Simulation summary

vdW-DF-cx predicts that a (001) slab of Ni₈P₂Sc in C2/m, no. 12 (20.2 Å thin film) (remark: doubtful: it includes the strain energy of another functional's geometry) has a surface energy per unit area of 2.46 J m-2. N12 predicts that the (001) surface of Hf5Ru6Sn in Immm (20.4 Å film) (remark: doubtful: it includes the strain energy of another functional's geometry) has a surface energy per unit area of 2.73 J m-2. DFT (PBEsol) gives a (100) slab of Au₂SnY₂ in P4₂/mnm, no. 136 (11.7 Å thin film) a surface energy per unit area of 1.37 J m-2. DFT (PBEsol) gives a (010) slab of O₂Te in Ima2, no. 46 (13.1 Å thin film) a surface energy per unit area of 0.39 J m-2. BEEF-vdW predicts that a (100) slab of FeSi₂Zr₂ in P4/mbm, no. 127 (12.3 Å thin film) (remark: doubtful: it includes the strain energy of another functional's geometry) has a surface energy per unit area of 2.23 J m-2. DFT (LDA) gives the (110) surface of CoFe in Pm-3m (9.9 Å film) a surface energy per unit area of 2.83 J m-2. optPBE-vdW predicts that a (010) slab of BiFrPb in Imm2, no. 44 (14.3 Å thin film) has a surface energy per unit area of 0.25 J m-2. hybrid DFT (HSE06) predicts that a (112̄0) slab of Cd₄NaP₃ in R3̄m, no. 166 (4.3 Å thin film) has a surface energy per unit area of 0.49 J m-2. HISS predicts that a (100) slab of BiLaY in P4/nmm, no. 129 (9.2 Å thin film) (remark: doubtful: it includes the strain energy of another functional's geometry) has a surface energy per unit area of 0.95 J m-2. DFT (r2SCAN) predicts that a (110) slab of Mg₄Pt₅Ti in P4/mmm, no. 123 (8.3 Å thin film) has a surface energy per unit area of 1.56 J m-2. DFT (LDA) predicts that a (110) slab of Cu₅ScY₄ in P4/mmm, no. 123 (9.6 Å thin film) (remark: doubtful: it includes the strain energy of another functional's geometry) has a surface energy per unit area of 1.32 J m-2. r2SCAN+D3(BJ) predicts that a (112̄0) slab of Cl₆KMgSb in P312, no. 149 (6.7 Å thin film) has a surface energy per unit area of 0.21 J m-2. DFT (r2SCAN) predicts that a (101̄1) slab of Ir₂PdY₄ in R3̄m, no. 166 (12.3 Å thin film) has a surface energy per unit area of 1.41 J m-2. SevenNet-0 (machine-learned potential) predicts that a (0001) slab of Cu₃Si in P6₃/mmc, no. 194 (8.1 Å thin film) has a surface energy per unit area of 0.92 J m-2. r2SCAN+SOC predicts that a (001) slab of ordered HfTa₀.₅Nb₀.₅Ge in Immm, no. 71 (14.7 Å thin film) (remark: doubtful: it includes the strain energy of another functional's geometry) has a surface energy per unit area of 1.88 J m-2. HSE03 gives a (001) slab of Al₂CuPd₆ in Fmmm, no. 69 (6.1 Å thin film) (remark: doubtful: it includes the strain energy of another functional's geometry) a surface energy per unit area of 1.56 J m-2. hybrid DFT (HSE06) gives the (100) surface of La2Mn2O3Se2 in I4/mmm (4.0 Å film) (remark: not the ground state; doubtful: it includes the strain energy of another functional's geometry) a surface energy per unit area of 0.60 J m-2. PET-OMat-S (machine-learned potential) gives a (010) slab of Bi₃PS₃ in P2₁/m, no. 11 (10.2 Å thin film) a surface energy per unit area of 0.47 J m-2. hybrid DFT (HSE06) gives the (100) surface of BaRuIrAs2 in I-4m2 (6.1 Å film) (remark: doubtful: it includes the strain energy of another functional's geometry) a surface energy per unit area of 1.30 J m-2. hybrid DFT (HSE06) predicts that a (112̄0) slab of C₂InNb₄Ni in P6̄m2, no. 187 (4.7 Å thin film) (remark: doubtful: it includes the strain energy of another functional's geometry) has a surface energy per unit area of 2.42 J m-2. DFT (PBEsol) predicts that a (010) slab of Ge₄IrRh in I4₁/amd, no. 141 (8.3 Å thin film) has a surface energy per unit area of 1.20 J m-2. DFT (r2SCAN) gives the (101) surface of Ti5GaSb2 in I4/mcm (9.2 Å film) a surface energy per unit area of 1.64 J m-2. r2SCAN+SOC gives the (100) surface of Sc3Pt2Al in Immm (5.3 Å film) (remark: doubtful: it includes the strain energy of another functional's geometry) a surface energy per unit area of 1.56 J m-2. optB88-vdW predicts that the (11-20) surface of TaVB4 in P6/mmm (9.1 Å film) (remark: doubtful: it includes the strain energy of another functional's geometry) has a surface energy per unit area of 2.89 J m-2.